formula, system, theory, breaking Mo–H bond length [angstrom], order of the breaking molybdenum-hydrogen bond from Mayer analysis, breaking H–N bond length [angstrom], order of the breaking hydrogen-nitrogen bond from Mayer analysis, forming Mo–N bond length [angstrom], forming-bond Mo-N Mayer BO
transition state of the gas-phase reaction MoH2Cp2 + Si(NH2)(OSiH3)3 → MoH(NHSi(OSiH3)3)Cp2 + H2, singlet path; second reactant: a molecular model of an amino group on oxide; surface modeled: silicon oxynitride, ωB97X-D3(BJ), 1.85, 0.53, 1.37, 0.27, 2.20, 0.47